compound & system & method & remark & result \\
\hline
amorphous In-Ga-Zn-O (In:Ga:Zn = 2:3:1) & In atom (neighbours O at 2.08, 2.10, 2.10, 2.20, 2.25 and 2.26 Å; nearest metal Ga at 2.99 Å; 6.74 Å from the defect) at an O vacancy holding one H (charge 0; as H on metal; the missing O was bonded to 1 In, 2 Ga and 1 Zn; nearest metals Ga at 1.8 Å, Ga at 2.2 Å, In at 2.4 Å, Zn at 2.9 Å and Ga at 3.6 Å) & HSE06 on r2SCAN geometries & a learned potential made the glass; it may ionize in a larger cell; this form is never the stable one in HSE06 & net s spin on the atom (in its PAW sphere) 0.006 electrons; net p spin on the atom (in its PAW sphere) 0.002 electrons; net d spin on the atom (in its PAW sphere) 0.001 electrons \\
amorphous InGaZnO4 with a low mass density of 4.75 g cm⁻³ & In atom (neighbours O at 2.11, 2.21, 2.23, 2.24 and 2.26 Å; nearest metal Zn at 2.96 Å; 1.99 Å from the defect) at an O vacancy holding one H (charge 0; as H on metal; the missing O was bonded to 3 In; nearest metals In at 1.8 Å, In at 2.0 Å, In at 2.2 Å, Zn at 3.1 Å and Zn at 3.3 Å) & LAK on r2SCAN geometries & a learned potential made the glass; it may ionize in a larger cell; this form is never the stable one in HSE06 & net s spin on the atom (in its PAW sphere) 0.051 electrons; net p spin on the atom (in its PAW sphere) 0.041 electrons; net d spin on the atom (in its PAW sphere) 0.010 electrons \\
amorphous Ga-Zn oxide (Ga:Zn = 5:1) & O atom (neighbours Ga at 1.81 Å (which has 3 O), Ga at 1.82 Å (4 O), Zn at 2.05 Å (5 O); 3.06 Å from the defect) at an O vacancy holding one H (charge 0; as H on metal; the missing O was bonded to 2 Ga and 1 Zn; nearest metals Ga at 1.6 Å, Ga at 1.9 Å, Zn at 2.3 Å, Ga at 3.0 Å and Ga at 3.3 Å) & r²SCAN & a learned potential made the glass; this form is never the stable one in HSE06 & net s spin on the atom (in its PAW sphere) 0.003 electrons; net p spin on the atom (in its PAW sphere) 0.056 electrons \\
amorphous In-Ga-Zn-O (In:Ga:Zn = 1:3:6) & In atom (neighbours O at 2.06, 2.09, 2.14, 2.16 and 2.33 Å; nearest metal In at 3.23 Å; 7.03 Å from the defect) at an O vacancy holding one H (charge 0; as H on metal; the missing O was bonded to 2 Ga and 1 Zn; nearest metals Ga at 1.7 Å, Zn at 2.0 Å, Ga at 2.3 Å, Zn at 3.2 Å and Ga at 3.3 Å) & HSE06 on r2SCAN geometries & a learned potential made the glass; this form is never the stable one in HSE06 & net s spin on the atom (in its PAW sphere) 0.002 electrons; net p spin on the atom (in its PAW sphere) 0.002 electrons; net d spin on the atom (in its PAW sphere) 0.000 electrons \\
amorphous In-Ga-O with In:Ga = 1:5 & Ga atom (neighbours O at 1.81, 1.81, 1.82 and 1.96 Å; nearest metal Ga at 3.10 Å; 3.5 Å from the defect) at an O vacancy with one H 3.0 Å away (charge 0; as H on metal; the missing O was bonded to 3 Ga; the metals nearest to the vacant site are Ga at 1.6 Å, Ga at 1.8 Å, Ga at 2.2 Å, Ga at 3.5 Å and Ga at 3.5 Å) & r²SCAN & a learned potential made the glass; this form is never the stable one in HSE06 & net s spin on the atom (in its PAW sphere) 0.003 electrons; net p spin on the atom (in its PAW sphere) 0.005 electrons; net d spin on the atom (in its PAW sphere) 0.001 electrons \\
amorphous Ga-Zn-O with Ga:Zn = 2:1 & O atom (neighbours Ga at 1.90 Å (which has 3 O), Zn at 1.99 Å (4 O), Ga at 2.14 Å (5 O), Zn at 2.15 Å (4 O); 5.56 Å from the defect) at an O vacancy holding one H (charge 0; as H on metal; the missing O was bonded to 2 Ga and 1 Zn; nearest metals Ga at 1.8 Å, Ga at 1.8 Å, Zn at 2.2 Å, Ga at 3.0 Å and Zn at 3.1 Å) & r²SCAN & a learned potential made the glass; this form is never the stable one in HSE06 & net s spin on the atom (in its PAW sphere) 0.005 electrons; net p spin on the atom (in its PAW sphere) 0.049 electrons \\